DFT results

- W7Co6 [R-3m], (10-11) slab, 12.2 Å slab: DFT (PBEsol) work function 4.66 eV
- AgInSn [F-43m], (110) surface, 11.7 Å film: DFT (PBEsol) work function 4.29 eV
- MgNi2Ga, (110)-oriented slab, t ≈ 8 Å, outermost Ga atoms replaced with Sn: mBEEF work function 4.25 eV
- PtNiAl2 [Fm-3m], (110) slab, 8.4 Å slab: HSE06 hybrid DFT work function 4.87 eV
- HfAs [Cmcm], (001) slab, 4.4 Å slab: r2SCAN meta-GGA work function 4.13 eV
- Ni5Al3 [Pbam], (100) surface, 12.4 Å film: DFT (PBEsol) work function 4.49 eV
- Sc4RhPt2Zn [R-3m], (10-10) slab, 4.0 Å slab: r2SCAN meta-GGA work function 3.08 eV
- ScNi2Zn [P4/mmm], (110) slab, 6.6 Å slab: r2SCAN meta-GGA work function 4.17 eV
- InBiTe [Pnma], (010) surface, 4.4 Å film: DFT-LDA work function 4.90 eV
- ScNbC2 [P63/mmc], (11-20) slab, 6.4 Å slab: BLYP work function 2.83 eV
- MoVSe2Te2 [Pm], nanosheet, 3 ML: rVV10 (remark: doubtful) work function 5.51 eV
- Ti2Ni2Sn [P42/mnm], (100) slab, 10.1 Å slab: GAM work function 3.67 eV
- GeP, Se atom occupying a P lattice site (Se_P) in a sheet, substitution level 1/24: DFT-LDA (remark: doubtful) work function 4.58 eV
- PtCu [I41/amd], (001) surface, 9.5 Å film: r²SCAN+SOC work function 5.34 eV
- Ir6CoGa5 [Immm], (001) slab, 19.1 Å slab: DFT (PBEsol) work function 5.12 eV
- Zr2AuAg [P4mm], (110) slab, 9.8 Å slab: HSE06 hybrid DFT work function 4.24 eV